Computed values

formula, functional, result
"In₀.₁₈₇₅Al₀.₁₂₅Ga₀.₆₈₇₅As₀.₈₇₅P₀.₁₂₅/GaAs heterostructure, (001) orientation, at the in-plane lattice constant of GaAs", HSE06+SOC, CBO (GaAs − In₀.₁₈₇₅Al₀.₁₂₅Ga₀.₆₈₇₅As₀.₈₇₅P₀.₁₂₅) 0.00317 eV; VBO (In₀.₁₈₇₅Al₀.₁₂₅Ga₀.₆₈₇₅As₀.₈₇₅P₀.₁₂₅ − GaAs) -0.0528 eV; calculated Eg(In₀.₁₈₇₅Al₀.₁₂₅Ga₀.₆₈₇₅As₀.₈₇₅P₀.₁₂₅) 1.35 eV; calculated Eg(GaAs) 1.30 eV
YCu₅ (0001) [P6/mmm]/NiTe₂ (0001) [P-3m1], r²SCAN+rVV10, separation work 1.80 J/m2; shortest interatomic distance across the interface 2.45 Å; contact potential difference -0.596 eV
P42/mnm RuO2(110) on Fd-3m NdMg2(100), r²SCAN+rVV10, separation work 6.37 J/m2; shortest interatomic distance across the interface 1.93 Å; contact potential difference 1.96 eV
P4/nmm Ba2OTe(001) on C2/c SrSiO3(11-1), r²SCAN+rVV10 with HSE06 band edges, VBO (Ba₂OTe − SrSiO₃) 3.36 eV; CBO (Ba₂OTe − SrSiO₃) -0.682 eV